Q: What does r2SCAN+rVV10 give for the europium gallium telluride EuGa$_{2}$Te$_{4}$ [Cccm]?
A: The Eu-site V$_{zz}$ is 4.13 ×10²¹ V/m², the electric field gradient asymmetry η at the europium nucleus is 0.72, the magnitude of C$_{Q}$(Eu) is 90.2 MHz, the highest-frequency Eu NQR line is 25.0 MHz, the Ga-site V$_{zz}$ is -1.01 ×10²¹ V/m² and the electric field gradient asymmetry η at the gallium nucleus is 0.65.

Q: What does r²SCAN give for the yttrium gallium nitride Y$_{4}$Ga$_{2}$N [I4/mmm]?
A: The Ga-site V$_{zz}$ is 0.16 ×10²¹ V/m², the electric field gradient asymmetry η at the gallium nucleus is 0.00, the magnitude of C$_{Q}$(Ga) is 0.679 MHz, the highest-frequency Ga NQR line is 0.339 MHz, the N-site V$_{zz}$ is 3.75 ×10²¹ V/m² and the electric field gradient asymmetry η at the nitrogen nucleus is 0.00.

Task: estimate the r2SCAN+rVV10 result for C6H7NO2S [Pc].
Answer: N-site V$_{zz}$ -8.69 ×10²¹ V/m², electric field gradient asymmetry η at the nitrogen nucleus 0.39, magnitude of C$_{Q}$(N) 4.30 MHz, highest-frequency N NQR line 3.64 MHz, S-site V$_{zz}$ 2.88 ×10²¹ V/m² and electric field gradient asymmetry η at the sulfur nucleus 0.37

Task: estimate the r²SCAN result for the strontium titanium oxide Sr$_{6}$TiO$_{8}$ [Fm-3m].
Answer: Sr-site V$_{zz}$ 10.0 ×10²¹ V/m², electric field gradient asymmetry η at the strontium nucleus 0.56, magnitude of C$_{Q}$(Sr) 74.0 MHz, highest-frequency Sr NQR line 12.0 MHz and Ti-site V$_{zz}$ 0.00 ×10²¹ V/m²

Q: What does r2SCAN+rVV10 give for the potassium thallium indium chloride KTlIn$_{2}$Cl$_{8}$ [I-4]?
A: The K-site V$_{zz}$ is 0.028 ×10²¹ V/m², the electric field gradient asymmetry η at the potassium nucleus is 0.00, the magnitude of C$_{Q}$(K) is 0.041 MHz, the highest-frequency K NQR line is 0.020 MHz, the Tl-site V$_{zz}$ is -0.131 ×10²¹ V/m² and the electric field gradient asymmetry η at the thallium nucleus is 0.00.

Task: estimate the r²SCAN result for the lanthanum rhodium hydride LaRhH$_{2}$ [P4/mmm].
Answer: La-site V$_{zz}$ -3.11 ×10²¹ V/m², electric field gradient asymmetry η at the lanthanum nucleus 0.00, magnitude of C$_{Q}$(La) 15.5 MHz, highest-frequency La NQR line 3.32 MHz, Rh-site V$_{zz}$ 7.42 ×10²¹ V/m² and electric field gradient asymmetry η at the rhodium nucleus 0.00

Task: estimate the r2SCAN+rVV10 result for the cesium gold telluride CsAuTe [Pmma].
Answer: Cs-site V$_{zz}$ 5.14 ×10²¹ V/m², electric field gradient asymmetry η at the cesium nucleus 0.97, magnitude of C$_{Q}$(Cs) 0.426 MHz, highest-frequency Cs NQR line 0.082 MHz, Te-site V$_{zz}$ -36.0 ×10²¹ V/m² and electric field gradient asymmetry η at the tellurium nucleus 0.48

Task: estimate the r²SCAN result for the calcium palladium boride Ca$_{2}$Pd$_{6}$B [P4/mmm].
Answer: Ca-site V$_{zz}$ 0.12 ×10²¹ V/m², electric field gradient asymmetry η at the calcium nucleus 0.00, magnitude of C$_{Q}$(Ca) 0.120 MHz, highest-frequency Ca NQR line 0.026 MHz, B-site V$_{zz}$ -0.29 ×10²¹ V/m² and electric field gradient asymmetry η at the boron nucleus 0.00

Q: What does r²SCAN give for Mg$_{3}$IrCu intermetallic [Cmcm]?
A: The Cu-site V$_{zz}$ is 0.60 ×10²¹ V/m², the electric field gradient asymmetry η at the copper nucleus is 0.27, the magnitude of C$_{Q}$(Cu) is 3.18 MHz and the highest-frequency Cu NQR line is 1.61 MHz.

Task: estimate the r²SCAN result for the scandium iron germanide Sc$_{3}$Fe$_{2}$Ge$_{3}$ [Cmcm].
Answer: Fe-site V$_{zz}$ 2.97 ×10²¹ V/m² and electric field gradient asymmetry η at the iron nucleus 0.29

Task: estimate the r2SCAN+rVV10 result for C$_{6}$H$_{9}$Cl$_{3}$O [P2$_{1}$/c].
Answer: O-site V$_{zz}$ -16.9 ×10²¹ V/m², electric field gradient asymmetry η at the oxygen nucleus 0.25, magnitude of C$_{Q}$(O) 10.5 MHz and highest-frequency O NQR line 3.11 MHz

Task: estimate the r²SCAN result for V5Mo2Al [I4/mmm].
Answer: Mo-site V$_{zz}$ 3.66 ×10²¹ V/m², electric field gradient asymmetry η at the molybdenum nucleus 0.06, magnitude of C$_{Q}$(Mo) 1.95 MHz, highest-frequency Mo NQR line 0.583 MHz, Al-site V$_{zz}$ 0.07 ×10²¹ V/m² and electric field gradient asymmetry η at the aluminum nucleus 0.00

Q: What does r²SCAN give for Ni$_{8}$Ge$_{2}$P [Immm]?
A: The Ge-site V$_{zz}$ is -4.43 ×10²¹ V/m², the electric field gradient asymmetry η at the germanium nucleus is 0.36, the magnitude of C$_{Q}$(Ge) is 21.0 MHz, the highest-frequency Ge NQR line is 3.46 MHz, the P-site V$_{zz}$ is 4.76 ×10²¹ V/m² and the electric field gradient asymmetry η at the phosphorus nucleus is 0.01.

Q: What does r²SCAN give for Cu$_{3}$SeS [Ama2]?
A: The Se-site V$_{zz}$ is 10.2 ×10²¹ V/m², the electric field gradient asymmetry η at the selenium nucleus is 0.68, the S-site V$_{zz}$ is -4.93 ×10²¹ V/m², the electric field gradient asymmetry η at the sulfur nucleus is 0.57, the magnitude of C$_{Q}$(S) is 8.28 MHz and the highest-frequency S NQR line is 4.36 MHz.

Task: estimate the r²SCAN result for the lithium zirconium fluoride Li$_{4}$ZrF$_{8}$ [Pnma].
Answer: Zr-site V$_{zz}$ -4.55 ×10²¹ V/m², electric field gradient asymmetry η at the zirconium nucleus 0.55, magnitude of C$_{Q}$(Zr) 19.4 MHz and highest-frequency Zr NQR line 5.52 MHz

Q: What does r²SCAN give for Sc$_{5}$In$_{3}$ intermetallic [P6$_{3}$/mcm]?
A: The In-site V$_{zz}$ is 14.9 ×10²¹ V/m², the electric field gradient asymmetry η at the indium nucleus is 0.39, the magnitude of C$_{Q}$(In) is 277 MHz and the highest-frequency In NQR line is 45.6 MHz.

Task: estimate the r2SCAN+rVV10 result for InOBr [Pmmn].
Answer: In-site V$_{zz}$ -6.27 ×10²¹ V/m², electric field gradient asymmetry η at the indium nucleus 0.72, magnitude of C$_{Q}$(In) 117 MHz, highest-frequency In NQR line 18.7 MHz, O-site V$_{zz}$ 3.07 ×10²¹ V/m² and electric field gradient asymmetry η at the oxygen nucleus 0.41

Q: What does r²SCAN give for MgTa$_{3}$Fe$_{8}$ intermetallic [P3m1]?
A: The Mg-site V$_{zz}$ is 0.06 ×10²¹ V/m², the electric field gradient asymmetry η at the magnesium nucleus is 0.00, the magnitude of C$_{Q}$(Mg) is 0.289 MHz and the highest-frequency Mg NQR line is 0.087 MHz.

Q: What does r²SCAN give for the sodium palladium oxide NaPd$_{3}$O$_{4}$ [Pm-3n]?
A: The Na-site V$_{zz}$ is 0.00 ×10²¹ V/m², the O-site V$_{zz}$ is -15.6 ×10²¹ V/m², the electric field gradient asymmetry η at the oxygen nucleus is 0.00, the magnitude of C$_{Q}$(O) is 9.63 MHz and the highest-frequency O NQR line is 2.89 MHz.

Q: What does r²SCAN give for the silver zinc scandium fluoride AgZnScF$_{6}$ [P-31c]?
A: The Sc-site V$_{zz}$ is 1.98 ×10²¹ V/m², the electric field gradient asymmetry η at the scandium nucleus is 0.00, the magnitude of C$_{Q}$(Sc) is 10.6 MHz, the highest-frequency Sc NQR line is 2.26 MHz, the F-site V$_{zz}$ is -4.63 ×10²¹ V/m² and the electric field gradient asymmetry η at the fluorine nucleus is 0.61.

Task: estimate the r²SCAN result for Y3CoIn3Ge2 [P-62m].
Answer: Y-site V$_{zz}$ 1.29 ×10²¹ V/m², electric field gradient asymmetry η at the yttrium nucleus 0.46, Co-site V$_{zz}$ 5.42 ×10²¹ V/m², electric field gradient asymmetry η at the cobalt nucleus 0.00, magnitude of C$_{Q}$(Co) 55.0 MHz and highest-frequency Co NQR line 11.8 MHz

Q: What does r²SCAN give for the magnesium hafnium zirconium nitride MgHf$_{2}$ZrN$_{4}$ [Imma]?
A: The Mg-site V$_{zz}$ is -0.10 ×10²¹ V/m², the electric field gradient asymmetry η at the magnesium nucleus is 0.04, the magnitude of C$_{Q}$(Mg) is 0.501 MHz, the highest-frequency Mg NQR line is 0.150 MHz, the Zr-site V$_{zz}$ is 0.65 ×10²¹ V/m² and the electric field gradient asymmetry η at the zirconium nucleus is 0.32.

Task: estimate the r²SCAN result for TiMo$_{2}$ intermetallic [Fmmm].
Answer: Ti-site V$_{zz}$ 2.16 ×10²¹ V/m², electric field gradient asymmetry η at the titanium nucleus 0.44, magnitude of C$_{Q}$(Ti) 12.9 MHz, highest-frequency Ti NQR line 2.71 MHz, Mo-site V$_{zz}$ -1.90 ×10²¹ V/m² and electric field gradient asymmetry η at the molybdenum nucleus 0.01

Q: What does r2SCAN+U give for the silver manganese plutonium oxide Ag$_{2}$MnPuO$_{6}$ [P-1]?
A: The Ag-site V$_{zz}$ is 5.95 ×10²¹ V/m², the electric field gradient asymmetry η at the silver nucleus is 0.73, the Mn-site V$_{zz}$ is 1.29 ×10²¹ V/m², the electric field gradient asymmetry η at the manganese nucleus is 0.04, the magnitude of C$_{Q}$(Mn) is 10.3 MHz and the highest-frequency Mn NQR line is 3.08 MHz.